First-principles data

[HSE06, as a correction to r2SCAN+rVV10] Sr6ZrO8 in Fm-3m, (100) surface (remark: from the mean of two faces 0.4 eV apart): IP_HSE06 = 5.07 eV, EA (HSE06, most stable surface) = -0.30 eV
[HSE06, as a correction to r2SCAN+rVV10] (1110) CdBe4Te5 surface in I-4m2: IP_HSE06 = 5.32 eV, EA (HSE06) = 2.99 eV
[HSE06, as a correction to r2SCAN+rVV10] (100) BiOS surface in Cmce: IP_HSE06 = 5.22 eV, EA (HSE06) = 4.15 eV
[HSE06, as a correction to r2SCAN+rVV10] (021) SrV2O5 surface in Pmmn (remark: about 1.3 eV less on a face of like energy): IP_HSE06 = 6.58 eV, EA (HSE06) = 3.36 eV
[HSE06, as a correction to r2SCAN+rVV10] Li2MgSiO4 in Pc, (010) surface: IP_HSE06 = 7.11 eV, EA (HSE06) = 0.15 eV
[HSE06, as a correction to r2SCAN+rVV10] (111) SiSe2 surface in Fdd2 (remark: from the mean of two faces 0.5 eV apart): IP_HSE06 = 6.39 eV, EA (HSE06) = 3.26 eV
[HSE06, as a correction to r2SCAN+rVV10] (11-20) Ca3TeO6 surface in R-3 (remark: from the mean of two faces 0.8 eV apart; about 1.5 eV less on a face of like energy): IP_HSE06 = 6.37 eV, EA (HSE06) = 1.30 eV
[HSE06, as a correction to r2SCAN+rVV10] (001) ThOSe surface in P4/nmm: IP_HSE06 = 6.42 eV, EA (HSE06) = 4.88 eV
[HSE06, as a correction to r2SCAN+rVV10] (11-20) CaZn2As2 surface in P-3m1: IP_HSE06 = 4.21 eV, EA (HSE06) = 2.93 eV
[HSE06, as a correction to r2SCAN+U+rVV10] (010) wolframite-type MnMoO4 surface: IP_HSE06 = 6.41 eV, EA (HSE06) = 3.97 eV